DFT results

RPBE//rev-vdW-DF2 run on the reaction CH3NH2* → CH3NH* + H* on Si-terminated Mo3Si(110) (remark: not checked against measurements) finished: reaction energy for separately adsorbed reactants and products = 0.28 eV
r2SCAN+rVV10//rev-vdW-DF2 run on loss of one H from AlH2(N(CH3)2)* to form AlH(N(CH3)2)* and H* on tungsten (110) (remark: this method puts whole depositions too far uphill) finished: reaction energy for separately adsorbed reactants and products = -0.23 eV
optB88-vdW//rev-vdW-DF2 run on the reaction CH3CCHC(CH3)O* → CH3CCHCCH3* + O* on Co/Si-terminated CoSi(100) (remark: not checked against measurements) finished: reaction energy for separately adsorbed reactants and products = -0.13 eV
rev-vdW-DF2//r2SCAN+rVV10 run on Ge-terminated Si(001)-(2×1), clean apart from the reaction site, with Ge as the top atomic layer, reaction PH* → P* + H* (decomposition of an adsorbed fragment; the group's H moves to a surface Ge atom that is bonded to its site) bridging neighbouring atoms of two dimers in one row (Ge and Ge), 2.36 nm² surface cell (remark: not checked against measurements; other bonds change too; the path was followed in a higher electronic state; the surface rearranged as it relaxed) finished: reaction energy = 0.27 eV
optB88-vdW//r2SCAN+rVV10 run on pristine TiN(100), reaction Ru(dmbd)(CO)3 → Ru(CO)3* + dmbd* (Ru(dmbd)(CO)3 = tricarbonyl(2,3-dimethylbutadiene)ruthenium) at a full inhibitor layer of ethanol (bound by EtOH → C2H5O* + ½ H2; 6.7 per nm²), less one molecule per cell,, 1.78 nm² supercell (remark: not checked against measurements) finished: ΔE_rxn (separated reactants → adsorbed products) = 1.23 eV
optB88-vdW//r2SCAN+rVV10 run on bare Ru(0001), reaction Ru(EtCp)(dmpd) → C14H19Ru* + H* (by C-H scission; Ru(EtCp)(dmpd) = (2,4-dimethylpentadienyl)(ethylcyclopentadienyl)ruthenium) at a full inhibitor layer of 3-hexyne (bound by hexyne → C6H9* + ½ H2; 3.2 per nm²), 1.57 nm² cell (remark: not checked against measurements; a product has no bond to the surface, and might desorb) finished: ΔE_rxn (separated reactants → adsorbed products) = 0.53 eV
rev-vdW-DF2 on r2SCAN+rVV10 geometries run on amorphous Y2Si2O7, reaction Si-O + H2O → Si-OH + H-O of one molecule with one Si-O bond, at one 1.57 Å bond picked for a low transition state, with the attacked Si bonded to 4 O, and the leaving O to 1 Si and 1 Y at an angle of 139° to the bond (remark: the same calculation in r2SCAN+rVV10 missed its lab check on reaction energies; a learned potential made the glass; other bonds change too; the search is unsure in glasses with a metal; the attacked bond doesn't fully break; includes a lasting rearrangement of the glass) finished: reaction energy ΔE referenced to the isolated molecule and the bare glass, negative if favorable = -0.31 eV
RPBE//r2SCAN+rVV10 run on NiAl(110) with 1.1 chlorine atoms per square nanometre on the terrace, etch step *AlCl2 + *Cl → AlCl3(g) (the Al is an adatom, and takes Cl from the terrace), 0.92 nm² surface cell (remark: not checked against measurements) finished: reaction energy including product desorption = 0.36 eV, reaction energy to the adsorbed products, before desorption = -0.06 eV, ΔE_des of the gaseous product = 0.42 eV, reaction energy to the most stable adsorbed product state found = -0.38 eV, E_des (from the most stable adsorbed form found) = 0.74 eV
RPBE//r2SCAN+rVV10 run on α-cristobalite SiO2(101) with 4.9 single Si-OH groups per nm², reaction O-Hf(NEtMe)3* → O-Hf(NEtMe)(NMeCHMe)* + HNEtMe (hydrogen transfer between ligands; following O-H* + Hf(NEtMe)4 → O-Hf(NEtMe)3* + HNEtMe; the grafted Hf is bonded to one O and one OH of the surface), 1.63 nm² surface cell (remark: not checked against measurements) finished: best-site reaction energy, products separated = 1.17 eV
rev-vdW-DF2//r2SCAN+rVV10 run on pristine Mo(110), reaction HfCp(NMe2)3 → C11H22HfN3* + H* (by C-H scission; HfCp(NMe2)3 = (cyclopentadienyl)tris(dimethylamido)hafnium), 1.12 nm² supercell (remark: not checked against measurements) finished: ΔE_rxn (separated reactants → adsorbed products) = -3.57 eV
ωB97M-V//r2SCAN+rVV10 run on H-covered Si0.75Ge0.25(001)-2×1, strained to the lattice of Si (−1.0%), reaction H* + H* → H2(g) (recombinative desorption) at the two atoms of one dimer (Ge-H and Ge-H), 2.36 nm² cell (remark: not checked against measurements; one random arrangement of the alloy) finished: ΔE_rxn (separated products) = 1.65 eV, reaction energy to the adsorbed products, before desorption = 1.56 eV, energy of desorption of the gaseous product = 0.09 eV
RPBE//rev-vdW-DF2 run on reaction Ti(N(CH3)2)2(CH3)Cl* + H* → Ti(N(CH3)2)2Cl* + CH4* on Al-terminated γ-TiAl(110) (remark: this method puts whole depositions too far uphill) finished: reaction energy for separately adsorbed reactants and products = -0.73 eV
ωB97M-V//r2SCAN+rVV10 run on β-Si3N4(0001) surface with OH and NH densities of 6.0 and 6.0 nm⁻², respectively, reaction N-H* + Mo(NMe2)4 → N-Mo(NMe2)3* + HNMe2 (Mo(NMe2)4 = tetrakis(dimethylamido)molybdenum), 1.50 nm² supercell (remark: not checked against measurements; other bonds change too; the product isn't quite the equation's; the slab has a lower form) finished: E(separated products) − E(separated reactants) = -0.22 eV
optB88-vdW//rev-vdW-DF2 run on reaction Ta(N(CH3)2)5* → Ta(N(CH3)2)4* + N(CH3)2* on N-terminated ε-TaN(10-11) (remark: this method puts whole depositions too far uphill) finished: reaction energy for separately adsorbed reactants and products = -2.54 eV
HSE06-D3(BJ)//r2SCAN+rVV10 run on NH2/OH/NH-terminated amorphous Si2N2O (1.7, 3.4 and 3.4 groups/nm², respectively), reaction O-H* + MoOCl4 → O-MoCl4(OH)*, 1.18 nm² supercell (remark: not checked against measurements; its edge-sharing tetrahedra may be unusually reactive; one patch of a glass that a learned potential made; the product is barely a minimum; the slab has a lower form) finished: ΔE_rxn (separated reactants → adsorbed products) = -0.36 eV
rev-vdW-DF2 run on reaction Rh(Me-amd)(CO)2* → Rh(Me-amd)(CO)* + CO* on Al/Rh-terminated RhAl(110), Me-amd: N,N'-dimethylacetamidinate (remark: this method puts whole depositions too far uphill) finished: reaction energy for separately adsorbed reactants and products = -0.73 eV